Computed values

monoclinic HfO2 (P21/c), W on Hf's site, charge +2; DFT-r2SCAN; q_Bader(Hf) for one atom 3.6 Å from the defect center: 2.66 e; q_Bader(O) for one atom 3.6 Å from the defect center: -1.29 e; q_Bader(Hf) for one atom 3.9 Å from the defect center: 2.67 e